{"formula": "amorphous SiO2 surface carrying 4.1 × 10¹⁴ OH/cm²", "case": "band of the N-C stretch of CH2 bonded to C and N (mixed with the N-C stretch of CH3 bonded to N; skeletal bend at Hf bonded to three N and O; one mode per cell) at the reacting site before the step O-H* + O-Hf(NEtMe)3* → (O)2Hf(NEtMe)2* + HNEtMe (earlier: Hf(NEtMe)4 binds at O-H and loses NEtMe as HNEtMe), 1.5 nm² per periodic cell", "xc": "rev-vdW-DF2", "remark": "one small patch, and a learned potential made the glass", "average bond length for the stretching mode [Å]": 1.464}
{"formula": "elementary step C2H2* → CHC* + H* on the Ru/Si-terminated (110) surface of RuSi in the CsCl structure type", "xc": "optB88-vdW//rev-vdW-DF2", "remark": "not checked against measurements", "reaction energy at infinite separation of the adsorbed species [eV]": 0.45}
{"formula": "a-InGaZnO (In:Ga:Zn = 2:1:1)", "case": "Zn atom (with a share of the trapped electrons; neighbours O at 1.93, 1.95 and 2.13 Å; nearest metal In at 2.64 Å; 1.68 Å from the defect) at an O vacancy (charge 0; the missing O was bonded to 3 In and 1 Zn; nearest metals Zn at 1.7 Å, In at 2.1 Å, In at 2.1 Å, In at 2.6 Å and In at 3.5 Å)", "xc": "r2SCAN ΔSCF", "remark": "not checked against measurements; a learned potential made the glass", "Zn 2p core-level binding energy shift relative to the Zn average in the defect-free film [eV]": 0.02}
{"formula": "underdense amorphous InGaZnO4 of density 5.53 g/cm³", "case": "O atom (bonded to 1 In, 1 Ga and 1 Zn; to 1 In, 1 Ga and 2 Zn without the defect; 3.48 Å from the defect) at interstitial H (charge +1; as a hydroxyl; nearest metals Ga at 2.5 Å, In at 2.7 Å, In at 2.7 Å, In at 2.8 Å and Zn at 3.1 Å)", "xc": "r2SCAN meta-GGA", "remark": "such values missed their lab check; a learned potential made the glass; the sign means little, as η is near 1", "C_Q(¹⁷O) [MHz]": 3.62, "electric field gradient asymmetry parameter": 0.93}
{"formula": "a-InGaZnO (In:Ga:Zn = 3:1:2)", "case": "O atom (bonded to 1 In, 1 Ga and 1 Zn; 3.88 Å from the defect) at interstitial H (charge -1; as a hydroxyl; nearest metals In at 2.4 Å, In at 2.5 Å, Ga at 2.6 Å, Zn at 2.7 Å and Zn at 2.8 Å)", "xc": "LAK on r2SCAN geometries", "remark": "such values missed their lab check; a learned potential made the glass; metals trap two of the electrons, and in HSE06 such forms are almost never as stable as charge +1", "C_Q(¹⁷O) [MHz]": 4.28}
{"formula": "the gas-phase ion-pair formation e⁻ + CF3OCF=CF2 → CF2OCFCF2⁺ + F⁻ + e⁻", "case": "parent molecule: perfluoro(methyl vinyl ether)", "xc": "B2GP-PLYP-D3(BJ)//ωB97X-D3(BJ)", "remark": "not checked against measurements", "thermochemical threshold Eth(0 K) [eV]": 9.99}
{"formula": "non-crystalline TiO2 with 4.1 surface OH groups per square nanometer", "case": "tricarbonyl(trimethylenemethane)ruthenium adsorbed on a full inhibitor layer of acetic acid (bound by AcOH + OH* → C2H3O2* + H2O; 4.1 per nm²), in-plane cell area 1.46 nm²", "xc": "transition-state theory on HSE06-D3(BJ)//r2SCAN+rVV10", "remark": "not checked against measurements; one patch of a glass that a learned potential made; with estimated vibrations", "molecular desorption activation energy from the local Arrhenius slope at 250 °C [eV]": 0.79, "log10 of the molecular desorption rate constant in s⁻¹ at 150 °C": 8.1, "log10 of the molecular desorption rate constant in s⁻¹ at 250 °C": 10.0, "log10 of the molecular desorption rate constant in s⁻¹ at 350 °C": 11.2}
{"formula": "4H-silicon carbide", "case": "missing carbon atom, 4H polytype, charge +1, spin 1/2, on the quasi-cubic site of C, about Cs symmetry, nucleus: C with 4 Si at 1.86 to 1.89 Å, 3.74 Å from the atom with the most spin, mean of 2 alike", "xc": "r2SCAN on HSE06 geometries", "remark": "in a test radical the isotropic part was over 25% off the all-electron value", "¹³C isotropic hyperfine parameter a_iso [MHz]": 15.8, "dipolar part of the ¹³C hyperfine interaction, (A∥ − A_iso)/2 [MHz]": 2.49}
{"formula": "reaction acac* → CH3C(CH)O* + CH3CO* on Al/Rh-terminated RhAl(110)", "case": "acac: acetylacetonate", "xc": "r2SCAN+rVV10//rev-vdW-DF2", "remark": "not checked against measurements", "reaction energy at infinite separation of the adsorbed species [eV]": -0.03}
{"formula": "aqueous-phase substitution reaction [Cu(C2H8N2)(H2O)]⁺ + C2H8N2 → [Cu(C2H8N2)2]⁺ + H2O", "case": "ligand, in any protonation state: ethylenediamine", "xc": "PBE0-D3(BJ)/SMD//B3LYP-D4 with 12 explicit outer waters", "remark": "the same calculation in ωB97M-V/SMD missed its lab check; the method's mean absolute error on like measurements is 2.2 log units; a structure keeps a stray imaginary mode", "log₁₀ K_bind (25 °C)": 6.7}
{"formula": "interstitial O in a stack of orthorhombic Hf0.5Zr0.5O2 between TiN(111) electrodes with 5.6 more O per nm²", "case": "5.5 Å from the electrode's outer plane at interface 1, in the orthorhombic Hf0.5Zr0.5O2, 6.3×10¹³ per cm²", "xc": "LAK", "remark": "one site in one model; the oxide holds a little charge at the Fermi level", "charge state at the electrode Fermi level [e]": -2}
{"formula": "orthorhombic (Pca2_1) Hf0.5Zr0.5O2(001) ferroelectric capacitor with W(110) electrodes at zero bias", "case": "8 cation layers, chemically ordered alloy, +1% biaxial epitaxial strain, body-centered cubic W strained into lattice match with the film, sharp-interface monodomain model, P relative to Fm-3m fluorite", "xc": "RPBE on r2SCAN+rVV10 geometries", "remark": "the same calculation in r2SCAN+rVV10 missed its lab check; includes any change in the interface's bonding", "change in electron barrier height on polarisation reversal (pointing away from the electrode minus towards it) [eV]": -0.28}
{"formula": "slab model of the orthorhombic Pca21 HfO2 (100) surface (free-standing, 4 cation layers)", "case": "bare slab, in-plane cell relaxed, areas taken before relaxation, polar axis [001]", "xc": "r2SCAN+rVV10", "remark": "not checked against measurements", "E_rel of the parent crystal (reference: bulk monoclinic P21/c) [meV per cation]": 44.8}
{"formula": "fluorine-doped In2O3 (Ia-3) containing 9.5×10²⁰ cm⁻³ of substitutional F_O (2.08% of that sublattice)", "case": "periodically doped with neutral impurities, r2SCAN cell parameters from before doping, excluding SOC", "xc": "r2SCAN meta-GGA", "remark": "not checked against measurements", "height of the Fermi level above the conduction band bottom in the undoped crystal with the same free-electron density and a uniform neutralising background [eV]": 1.212}
{"formula": "θ-Al2O3", "sg": "C2/m", "case": "vacancy of Al next to a vacancy of O, charge +2, spin 3/2, on the Al site with 4 O at a mean 1.77 Å and the O site with 3 Al at a mean 1.83 Å, about Cs symmetry, nucleus: O with 2 Al at 1.90 to 1.91 Å, with the most spin", "xc": "HSE06 hybrid DFT", "remark": "the ground state is unsure", "Np↑ − Np↓ in the atom's PAW sphere [electrons]": 0.721}
{"formula": "β-Si3N4(0001) with 6.0 NH2 and 6.0 NH per nm²", "case": "band of the umbrella of CH3 bonded to O (3 modes per cell) at the reacting site after the step N-H* + Hf(OMe)4 → N-Hf(OMe)3* + MeOH, 1.5 nm² cell", "xc": "DFT (PBEsol)", "remark": "not checked against measurements; the product may have lower forms; rough, from few k-points", "infrared band strength per cell, summed over the two in-plane axes [km/mol]": 16}
{"formula": "zinc-blende aluminium phosphide", "sg": "F-43m, No. 216", "case": "yttrium replacing aluminum, zero net charge", "xc": "r2SCAN + T-matrix", "remark": "not checked against measurements", "frequency of resonant phonon scattering [THz]": 2.1}
{"formula": "MoO2Br2* + SiI3* → MoO2Br* + SiBrI3* step on the (110) surface of Mo3Si with Si termination", "xc": "harmonic transition-state theory on r2SCAN+rVV10//rev-vdW-DF2", "remark": "the same calculation in rev-vdW-DF2 missed its lab check on barriers; a much lower path may exist; only an estimate, as no saddle converged", "base-10 logarithm of the per-site forward rate constant in s⁻¹ at 200 °C and unit coverages": -0.7, "base-10 logarithm of the per-site forward rate constant in s⁻¹ at 300 °C and unit coverages": 1.6, "base-10 logarithm of the per-site forward rate constant in s⁻¹ at 400 °C and unit coverages": 3.2, "log10 of the reverse rate coefficient in s⁻¹ per surface site at 300 °C, for unit coverages of the reacting species": 5.2}
{"formula": "wurtzite aluminum nitride", "sg": "P6_3mc, No. 186", "case": "boron replacing aluminum next to oxygen replacing nitrogen, charge +1, atom: N with 1 B at 1.53 Å and 3 Al at 1.96 to 1.98 Å, 1.5 Å from the defect", "xc": "PBEsol ΔSCF on r2SCAN geometries", "remark": "such values missed their lab check", "N 1s BE shift vs. pristine crystal [eV]": 1.25}
{"formula": "aqueous [Ga(C3H5NO2S)(H2O)3]⁺", "case": "octahedral, singlet, ligand bound by 1 amine N, 1 carboxyl O and 1 thiol S; ligand, in any protonation state: L-cysteinate", "xc": "B3LYP-D4/C-PCM with no outer waters", "O-H bond distance (most positive H) [Å]": 0.973, "ZPE correction [kJ/mol]": 435.3, "coordination number of gallium": 6}
{"formula": "wurtzite AlN containing 25 at.% scandium relative to total cations", "case": "(0001) thin film, in-plane biaxial strain +2%, one Al36Sc12N48 quasirandom supercell, homogeneous ferroelectric switching along the path through the planar h-BN-like configuration", "xc": "r2SCAN meta-GGA", "remark": "the same calculation in r2SCAN+rVV10 missed its lab check; real films switch at far lower fields", "intrinsic coercive field for forward switching, from the steepest slope of the energy path [MV/cm]": 18.9, "intrinsic coercive field from the maximum slope of the switching path, backward [MV/cm]": 18.3}
{"formula": "wurtzite Al0.75Sc0.25N containing 8.33 at.% gallium relative to total cations", "case": "(0001) thin film, in-plane biaxial strain +2%, one Al32Sc12Ga4N48 quasirandom supercell, homogeneous ferroelectric switching along the path through the planar h-BN-like configuration", "xc": "DFT (PBEsol)", "remark": "not checked against measurements", "polarization reversal barrier [meV per formula unit]": 145.4, "ΔE between final and initial polarization states, E_final − E_initial, with dopants kept on their original sites [meV per formula unit]": 4.1}
{"formula": "CH3OH adsorbed on Ir(211) precovered with 1.6 hfac per nm²", "case": "1.82 nm² cell, hfac: hexafluoroacetylacetonate", "xc": "RPBE//rev-vdW-DF2", "remark": "the same calculation in rev-vdW-DF2 missed its lab check on clean surfaces; the clean surface's cell may differ in width", "shift in adsorption energy vs. the clean surface (positive if weaker) [eV]": -0.49}
{"formula": "first transition state for Si-N bond cleavage in the silicon nitride cluster model Si(NHSiH3)3-NH2 by H3PO4 in water", "case": "3 further explicit waters, etchant at 1 mol/L, associative path; at this point: Si-O forms", "xc": "B3LYP-D4/C-PCM", "length of the Si–N bond to the leaving group [Å]": 1.884, "absolute value of the imaginary frequency [cm^-1]": 36, "r(Si–O, forming) [Å]": 2.875, "forming bond–leaving group bond angle [degrees]": 172}